1. hcp lutetium, under uniaxial strain of -0.75% in the [0001] direction: PBE lowest ω_opt(Γ) (< 0 if imaginary) 70.25 cm-1
2. Si2GeN4 in P2_1/m, under uniaxial strain of +2% in the [010] direction: PBEsol lowest ω_opt(Γ) (< 0 if imaginary) 131.7 cm-1
3. ordered InGa0.5Al0.5Se3 in P-6m2: PBE+D3(BJ)-ATM lowest ω_opt(Γ) (< 0 if imaginary) -118.3 cm-1
4. Cd10SSe8Te in Cm: PET-MAD-S 1.6 (machine-learned potential) lowest ω_opt(Γ) (< 0 if imaginary) 29.53 cm-1
5. InGaN2 in P-4m2, +4.5% uniaxial strain along [001], other dimensions held: SevenNet-l3i5 (machine-learned potential) lowest ω_opt(Γ) (< 0 if imaginary) 140.9 cm-1
6. beta-germanium nitride, under biaxial strain of +1% in the (0001) plane: PBEsol lowest ω_opt(Γ) (< 0 if imaginary) 105.2 cm-1, mean high-frequency relative permittivity 5.255
7. SnSi5 in C2/m: GFN1-xTB (tight binding) lowest ω_opt(Γ) (< 0 if imaginary) 46.85 cm-1
8. Ge3C in P3m1: PBE lowest ω_opt(Γ) (< 0 if imaginary) 67.77 cm-1